First-principles data

crystal & symmetry & theory & electronic density of states at the Fermi level N(E$_{F}$) [per eV per atom] \\
\hline
YSc$_{2}$ & Cmcm & DFT (r2SCAN) & 0.88 \\
Pu$_{3}$Br$_{7}$Cl & P3m1 & r2SCAN+rVV10 & 0.77 \\
Zr$_{2}$Ag$_{4}$Zn$_{3}$ & Fmmm & DFT (r2SCAN) & 0.43 \\
RhPd$_{6}$Ag & C2/m & DFT (r2SCAN) & 0.98 \\
Sr$_{3}$Ga$_{2}$Al$_{2}$ & C2/m & DFT (r2SCAN) & 0.47 \\
BaCrS3 & P63/mmc & DFT (r2SCAN) & 0.83 \\
MgHf3Co4 & R-3m & DFT (r2SCAN) & 0.34 \\
W$_{2}$Co$_{5}$Rh & Amm2 & DFT (r2SCAN) & 0.58 \\